r2SCAN run on triclinic FeBi2O6 (space group No. 2) finished: bulk modulus = 50 GPa
r2SCAN run on tetragonal Au4Mg2Sr (211) (space group No. 139) finished: surface energy = 0.81 J/m²
r²SCAN+rVV10 run on monoclinic Sn2Cu2Ba (space group No. 12) finished: shear modulus = 31 GPa, Young's modulus = 76 GPa
r2SCAN run on orthorhombic hafnium oxide (space group No. 60), temperature: 300 finished: lattice thermal conductivity along c at 300 K by the Boltzmann equation in r2SCAN = 15.15 W/(m K); vs experiment: HfO2 (phase not stated): thermal conductivity 1.7 W/(m K) (298 K, typical insulator ceramic, specific gravity 9.0)
PBEsol run on tetragonal Ag2SrLi2 (102) (space group No. 123) finished: work function = 2.96 eV
r²SCAN+rVV10 with the gap of HSE06, with independent particles run on tetragonal MgAs2 (space group No. 98) finished: film's extinction coefficient k at 365 nm = 2.08, film's refractive index n at 365 nm = 4.09
r2SCAN run on hexagonal AuMgY (space group No. 189) finished: magnetic moment = 0.00 μB per atom
an optimally tuned hybrid (PBE-based, with a spin-orbit correction) run on LuAP (LuAP) finished: computed excess of the least direct gap over the band gap, by the optimally tuned hybrid = 0.00 eV
HSE06, on the structure from r²SCAN, of the electrons alone, at long wavelengths run on monoclinic potassium ditungstate (space group No. 14) finished: birefringence in HSE06 = 0.227, refractive index in HSE06 = 1.898
r2SCAN run on ThAsSe (space group P4/nmm) finished: density = 8.74 g/cm³, energy above competing phases = 13 meV/atom, cohesive energy = 5.42 eV/atom, states at Fermi level = 0.32 per eV per atom
r2SCAN run on tetragonal CoMnGe4 (space group No. 87) finished: magnetic moment = 0.15 μB per atom
r²SCAN+U run on triclinic BaCr2P4O14 (space group No. 2) finished: bulk modulus = 63 GPa